Computed values

At the MACE-MPA-0 (machine-learned potential) level, monoclinic Hf$_3$WScY$_2$N$_8$ (C2/m) shows a compression modulus of 203 GPa. According to r²SCAN, a neutral H interstitial in CrAl (P4/nmm) (32-atom cell) has a largest host-atom relaxation distance of 0.077 Å. At the r²SCAN level, the (001) surface of α-Sr2VO4 (I4/mmm) (18.9 Å film) shows an electronic DOS in a window of about ±0.2 eV centered on the Fermi energy of 0.324 states/eV per atom, a spin polarization near the Fermi level of 98.06 % and a highest spin moment of any atom of 1.017 μ_B. According to r²SCAN, orthorhombic CuPt$_6$Co$_5$(010) surface (Cmmm) (17.1 Å thick film) has a magnetic moment per atom of 1.1 μB per atom. At the r²SCAN-L level, SrMgPd5P2 (P4/mmm) shows an electronic DOS in a window of about ±0.4 eV centered on the Fermi energy of 0.334 states/eV per atom. According to r²SCAN+D4, hexagonal CaSb (P6$_3$/mmc) has an atomic volume of 32 Å3/atom. According to GGA-PBEsol, the (100) surface of SrAu5Zn (I-4m2) (7.1 Å film) has a γ$_{surf}$ of 1.0 J/m2. At the HSE12s level, rhombohedral AlGa$_2$Rh$_4$Y(10$\bar{1}$0) surface (R$\bar{3}$m) (6.2 Å thick film) shows a vacuum work function of 3.9 eV. According to HSE06, tetragonal InZnHfSc (P4mm) has an electronic DOS in a window of about ±0.4 eV centered on the Fermi energy of 0.464 states/eV per atom. At the r²SCAN level, orthorhombic Au$_{10}$MoRe (Imm2) shows an atomic volume of 17 Å3/atom. At the MACE-MPA-0 (machine-learned potential) level, v$_{\mathrm{Ga}}^{×}$ (next to 8 Ga and 4 Hf) in tetragonal Ga$_6$HfSc (P4/mmm) (32-atom supercell, referenced to the pure elements) shows a defect formation enthalpy ΔH$_f$ of 0.6 eV. At the GGA-PBEsol level, monoclinic Bi$_4$Y$_3$Ca (P2/c) shows a theoretical bandgap of 0.0 eV. At the GGA-PBEsol level, TeSe3O8 (C2) shows an average nearest-neighbor distance around Te (CN = 4) of 2.038 Å and an average nearest-neighbor distance around Se (CN = 4) of 1.918 Å. At the LDA level, tetragonal Cu$_2$Ag$_3$(110) surface (P4mm) (6.1 Å thick film) shows a vacuum work function of 4.9 eV. At the HSE06 level, H$_{\mathrm{N}}$ (next to 2 W and 3 Zr) in hexagonal WZrN$_2$ (P$\bar{6}$m2) (site fraction 1/16) shows an energy of substitution of 0.8 eV. According to GGA-PBEsol, Hg$_{\mathrm{Zn}}$ in tetragonal InZnPt$_2$Sr (I$\bar{4}$m2) (site fraction 1/5) has an electronic DOS in a window of about ±0.4 eV centered on the Fermi energy of 0.433 states/eV per atom. At the r²SCAN+D4 level, Ga$_{\mathrm{Bi}}^{×}$ in orthorhombic BiGa$_2$SbO$_8$ (Cmmm) (48-atom supercell, referenced to the pure elements) shows a defect formation enthalpy ΔH$_f$ of 0.5 eV. According to HSE06, rhombohedral ZrHf$_3$N$_3$(11$\bar{2}$0) surface (R3m) (6.4 Å thick film) has an electronic DOS in a window of about ±0.2 eV centered on the Fermi energy of 0.436 states/eV per atom. At the LDA level, a neutral Y-on-Nb antisite in YNbAsO (P4/nmm) (32-atom cell) shows an electronic DOS in a window of about ±0.4 eV centered on the Fermi energy of 0.438 states/eV per atom. At the GGA-PBEsol level, Nb2Ru (P-3m1) shows a single-crystal elastic constant C33 of 342.8 GPa, a single-crystal elastic constant C44 of 119.1 GPa, a polycrystalline Poisson's ratio ν (Hill average) of 0.319, a longitudinal sound speed in the polycrystalline material of 6.070 km/s, a polycrystalline transverse sound velocity of 3.132 km/s and a Debye temperature Θ$_D$ from the average sound velocity of 414.3 K. At the HSE06 level, hexagonal Co$_6$TaGe$_6$(10$\bar{1}$1) surface (P6/mmm) (3.7 Å thick film) shows a vacuum work function of 4.8 eV. According to GGA-PBEsol, In$_{\mathrm{Ta}}$ in 1T-TaS$_2$ (site fraction 1/9) (remark: doubtful: it includes the strain energy of another functional's geometry) has an energy of substitution of 3.0 eV. At the SG4 level, v$_{\mathrm{Y}}^{×}$ (next to 2 Al and 6 Zn) in orthorhombic AlZn$_3$Y$_4$ (Pmmm) (32-atom supercell, referenced to the pure elements) (remark: doubtful: it includes the strain energy of another functional's geometry) shows a defect formation enthalpy ΔH$_f$ of 2.0 eV. At the mTASK level, cubic Pb$_4$Rb$_3$CsBr$_{12}$ (Im$\bar{3}$m) shows a direction-averaged hole mass m$_h$ (harmonic mean) of 0.208 m_e. According to r²SCAN, N substituting for O (site 3 of 6) in CsAuI4O12 (C2) (4.17% N) has a total magnetic moment per cell of 1 μ_B and a highest spin moment of any atom of 0.719 μ_B. At the MS1 level, HfPtSi (Pnma) shows a theoretical gap between the highest occupied and lowest unoccupied levels of 0.000 eV. At the r²SCAN+rVV10 level, Ca substituting for Mg in MgFeBi2O6 (R3) (1 in 4) (remark: doubtful: it includes the strain energy of another functional's geometry) shows an energy of substitution of -0.7 eV. According to BLYP, trigonal Sn$_2$PdCo(10$\bar{1}$0) surface (P$\bar{3}$m1) (6.8 Å thick film) (remark: doubtful: it includes the strain energy of another functional's geometry) has a γ$_{surf}$ of 0.7 J/m2. At the HSE06 level, rhombohedral NiRuTa$_2$Si$_2$(11$\bar{2}$0) surface (R3m) (8.1 Å thick film) (remark: doubtful: it includes the strain energy of another functional's geometry) shows a γ$_{surf}$ of 2.7 J/m2. According to HSE06, orthorhombic InAg$_3$ (Pmmn) has a theoretical bandgap of 0.0 eV. At the r²SCAN level, the (110) surface of Ti2CoZn (P4/mmm) (6.3 Å film) shows an electronic DOS in a window of about ±0.2 eV centered on the Fermi energy of 0.796 states/eV per atom, a spin polarization near the Fermi level of 21.86 % and a highest spin moment of any atom of 1.588 μ_B. At the r²SCAN level, Al$_{\mathrm{Ni}}$ (site 1 of 2) in triclinic Ni$_2$Zr$_2$P$_3$ (P$\bar{1}$) (site fraction 1/8) shows an energy of substitution of 0.8 eV.